DFT results

With DFT-PBEsol, we obtain for VAu2 (Immm) (remark: not the ground state) a magnetic moment of 0.5 μ_B/atom.

With DFT (LDA), we obtain for YMnFeGe2 (#119) (ε_biax = -0.75% in the (001) plane) a magnetic moment of 0.6 μ_B/atom.

With HSE12, we obtain for AcFeO6I (#149) a magnetic moment of 0.4 μ_B/atom.

Calculations on Mn3Si (#225) with DFT (LDA) (remark: doubtful) yield a magnetic moment of 0.3 μ_B/atom.